## MgZnO2 (Pmc21) with Si replacing 12.5% of the Zn atoms, i.e. 2.6×10²¹ Si atoms per cm³, ordered alloy, periodic array of neutral dopants, at the undoped r2SCAN lattice, site symmetry m
DFT-r2SCAN results
remark: not checked against measurements; the host is distorted throughout the cell
average first-shell distance around silicon: 1.752 Å
min. NN distance of Si: 1.692 Å
length of the longest bond between silicon and its nearest neighbours: 1.796 Å
displacement of the Si atom from its ideal lattice site: 0.13 Å
average bond length of the replaced host atom before doping: 1.982 Å
mean lattice strain Δa/a on cell relaxation: -0.149 %

## Si-doped BAs (F-43m, 6.25% of B sites substituted, 2.3×10²¹ cm⁻³), periodic doping, neutral charge state, lattice vectors held at pristine r2SCAN values, -43m symmetry at the dopant
DFT-r2SCAN results
remark: not checked against measurements
average first-shell distance around silicon: 2.276 Å
displacement of the Si atom from its ideal lattice site: 0.00 Å
average bond length of the replaced host atom before doping: 2.072 Å